Calculated properties

Crystal; Symmetry; Case; Theory; Surface energy [J/m2]
B2 MnRh (110) surface; -; 6.3 Å film; SevenNet-0 (machine-learned potential); 1.63
ordered Ta0.25Nb0.75N (100) surface; Imm2; 7.4 Å film; PET-MAD-S 1.6 (machine-learned potential); 2.64